Crystal; Case; Functional; Remark; Result
hydroxylated α-Al2O3 (0001) with a bridging OH density of 15.3 nm⁻²; reaction O-H* + TiF4 → O-TiF3* + HF (first ligand exchange), 1.37 nm² supercell; r2SCAN+rVV10; -; "highest occupied level of the slab (before the step, relative to vacuum) -5.57 eV; lowest unoccupied level of the slab (before the step, relative to vacuum) -0.59 eV; change in the cell's outward dipole (at the transition state, from the surface before the step) -1.16 e Å"
low-cristobalite SiO2(101) carrying 4.9 single (Q³) SiOH groups per 100 Å²; "reaction O-AlEt2* + H → O-AlEt* + C2H6 (ligand's removal by a hydrogen atom; following O-H* + AlEt3 → O-AlEt2* + C2H6; the grafted Al is bonded to one O and one OH of the surface), 1.63 nm² supercell"; r2SCAN+rVV10; -; "highest occupied level of the slab (before the step, relative to vacuum) -5.91 eV; lowest unoccupied level of the slab (before the step, relative to vacuum) -1.64 eV; change in the cell's outward dipole (at the transition state, from the surface before the step) -0.22 e Å"
F/NH-terminated β-Si3N4(0001) (6.0 F/nm², 6.0 NH/nm²); "etch step (*N)SiF3 + CH3F(g) → *N(CH3) + SiF4(g) (CH3F breaking the last Si-N back bond; once the site has reacted with 2 HF), 1.50 nm² surface cell"; r2SCAN+rVV10; one edge is a state of the slab's back; "highest occupied level of the slab (before the step, relative to vacuum) -6.37 eV; lowest unoccupied level of the slab (before the step, relative to vacuum) -1.77 eV; highest occupied level of the slab (after the step, with any gaseous product gone, relative to vacuum) -5.97 eV"
F/Si(100)-(2×1) with F-Si-Si-F dimers; "etch step F2(g) → 2 F (together on the site's own Sn), with the surface's Si-Sn parted, and Si-F formed, and Sn-F parted (the first reaction of F2 near the Sn-Si dimer bond of (*Si)2(*SiF)SnF; Sn in place of the reacting Si atom), 1.18 nm² surface cell"; r2SCAN+rVV10; its k-points omit Γ, so the gap may be too wide; "highest occupied level of the slab (before the step, relative to vacuum) -6.86 eV; lowest unoccupied level of the slab (before the step, relative to vacuum) -5.47 eV"